ScHfBi (space group I4/mmm) by PET-OMAD-S (machine-learned potential) → elastic constant C44 28.18 GPa, Poisson's ratio (Hill average) 0.310, longitudinal speed of sound in a polycrystal 3.510 km/s, transverse speed of sound in a polycrystal 1.841 km/s, elastic Debye temperature 214.9 K
Ta4Mo3 (space group P6/mmm) by PET-MAD-S 1.6 (machine-learned potential) → elastic constant C44 87.85 GPa, Poisson's ratio (Hill average) 0.302, longitudinal speed of sound in a polycrystal 4.958 km/s, transverse speed of sound in a polycrystal 2.643 km/s, elastic Debye temperature 340.6 K
LaInSe2 (space group R3m) by PET-OMAD-S (machine-learned potential) → elastic constant C44 16.51 GPa, Poisson's ratio (Hill average) 0.370, longitudinal speed of sound in a polycrystal 2.995 km/s, transverse speed of sound in a polycrystal 1.358 km/s, elastic Debye temperature 146.3 K
Sc5PdAl4 (space group P4/mmm), with the lattice vectors of Sc5PdGa4 by PET-OMat-S (machine-learned potential) → elastic constant C44 76.80 GPa, Poisson's ratio (Hill average) 0.300
KIBr2 (space group P63/mmc) by DFT-PBEsol → elastic constant C44 -0.02 GPa
HfTiZr4In4 (space group P4/m) by PET-OMat-S (machine-learned potential) → elastic constant C44 80.18 GPa, Poisson's ratio (Hill average) 0.260, longitudinal speed of sound in a polycrystal 4.656 km/s, transverse speed of sound in a polycrystal 2.653 km/s, elastic Debye temperature 310.1 K
In4Al2Sb3As3 (space group P-4m2) by PET-MAD-S 1.6 (machine-learned potential) → elastic constant C44 34.58 GPa, Poisson's ratio (Hill average) 0.288, Vickers hardness (empirical estimate) 3.886 GPa, longitudinal speed of sound in a polycrystal 4.096 km/s, transverse speed of sound in a polycrystal 2.236 km/s, elastic Debye temperature 239.8 K
Sc4Ag2HgAl (space group R-3m) by PET-OMat-S (machine-learned potential) → elastic constant C44 28.16 GPa, Poisson's ratio (Hill average) 0.321, longitudinal speed of sound in a polycrystal 4.372 km/s, transverse speed of sound in a polycrystal 2.246 km/s, elastic Debye temperature 273.1 K
ZnHfN2 (space group I41/amd) by PET-MAD-S 1.6 (machine-learned potential) → elastic constant C44 122.5 GPa, Poisson's ratio (Hill average) 0.259, longitudinal speed of sound in a polycrystal 5.648 km/s, transverse speed of sound in a polycrystal 3.219 km/s, elastic Debye temperature 475.6 K
CsRbTeSe (space group P3m1) by PET-OMat-S (machine-learned potential) → elastic constant C44 5.73 GPa, Poisson's ratio (Hill average) 0.291, longitudinal speed of sound in a polycrystal 2.207 km/s, transverse speed of sound in a polycrystal 1.198 km/s, elastic Debye temperature 109.5 K
Ba2TiGeO6 (space group P4/mmm) by rigid-ion Morse (force field) → elastic constant C44 143.7 GPa, Poisson's ratio (Hill average) 0.277, longitudinal speed of sound in a polycrystal 6.722 km/s, transverse speed of sound in a polycrystal 3.732 km/s, elastic Debye temperature 534.5 K
ordered Ta0.5Nb0.5Se4 (space group P422) by PET-OMat-S (machine-learned potential) → elastic constant C44 28.94 GPa, Poisson's ratio (Hill average) 0.230, longitudinal speed of sound in a polycrystal 3.805 km/s, transverse speed of sound in a polycrystal 2.254 km/s, elastic Debye temperature 261.9 K
HfSn4S4Se6 (space group P3m1) by PET-OMat-S+D3(BJ) (machine-learned potential) → elastic constant C44 8.42 GPa, Poisson's ratio (Hill average) 0.248
Mo3Co2Cu3 (space group R32), with the lattice vectors of Mo3Rh2Cu3 by MACE-MPA-0 (machine-learned potential) → elastic constant C44 58.19 GPa, Poisson's ratio (Hill average) 0.310, longitudinal speed of sound in a polycrystal 4.830 km/s, transverse speed of sound in a polycrystal 2.535 km/s, elastic Debye temperature 348.1 K
NiAuAl4 (space group P3m1) by PET-OMat-S (machine-learned potential) → elastic constant C44 44.08 GPa, Poisson's ratio (Hill average) 0.361, longitudinal speed of sound in a polycrystal 4.788 km/s, transverse speed of sound in a polycrystal 2.234 km/s, elastic Debye temperature 301.3 K
VAu2 (space group P6/mmm), with the lattice vectors of NbAu2 by DFT-r2SCAN (remark: doubtful) → elastic constant C44 13.38 GPa, Poisson's ratio (Hill average) 0.391, longitudinal speed of sound in a polycrystal 3.204 km/s, transverse speed of sound in a polycrystal 1.355 km/s, elastic Debye temperature 176.6 K
TaW4Ru4 (space group I4/mmm) by SevenNet-0 (machine-learned potential) → elastic constant C44 33.60 GPa, Poisson's ratio (Hill average) 0.458, longitudinal speed of sound in a polycrystal 4.609 km/s, transverse speed of sound in a polycrystal 1.283 km/s, elastic Debye temperature 175.0 K
Cu8Si (space group I4/mmm) by GFN1-xTB (tight binding) → elastic constant C44 28.36 GPa, Poisson's ratio (Hill average) 0.381, longitudinal speed of sound in a polycrystal 3.918 km/s, transverse speed of sound in a polycrystal 1.721 km/s, elastic Debye temperature 240.6 K
GdAgAl4Ge2 (space group R-3m) by SevenNet-l3i5 (machine-learned potential) → elastic constant C44 17.35 GPa, Poisson's ratio (Hill average) 0.401, longitudinal speed of sound in a polycrystal 4.500 km/s, transverse speed of sound in a polycrystal 1.829 km/s, elastic Debye temperature 225.8 K
Ag6CdIn (space group P4/mmm) by PET-OMat-S (machine-learned potential) → elastic constant C44 37.27 GPa, Poisson's ratio (Hill average) 0.390
Cs4Rb2SbP (space group P-6m2), on the lattice of Cs4K2SbP by PET-MAD-S 1.6 (machine-learned potential) → elastic constant C44 5.73 GPa, Poisson's ratio (Hill average) 0.311, longitudinal speed of sound in a polycrystal 2.322 km/s, transverse speed of sound in a polycrystal 1.216 km/s, elastic Debye temperature 112.5 K
Zr5MoCu2 (space group I4/mmm) by MACE-MPA-0 (machine-learned potential) → elastic constant C44 29.26 GPa, Poisson's ratio (Hill average) 0.368, longitudinal speed of sound in a polycrystal 4.325 km/s, transverse speed of sound in a polycrystal 1.974 km/s, elastic Debye temperature 247.7 K
Fe5PtPdNi3 (space group P4mm) by PET-OMat-S (machine-learned potential) → elastic constant C44 119.8 GPa, Poisson's ratio (Hill average) 0.230, longitudinal speed of sound in a polycrystal 5.045 km/s, transverse speed of sound in a polycrystal 2.988 km/s, elastic Debye temperature 427.9 K
Mn2Rh3Ge (space group P63/mmc) by PET-OMat-S (machine-learned potential) (remark: not the ground state) → elastic constant C44 31.58 GPa, Poisson's ratio (Hill average) 0.344, longitudinal speed of sound in a polycrystal 5.022 km/s, transverse speed of sound in a polycrystal 2.451 km/s, elastic Debye temperature 330.6 K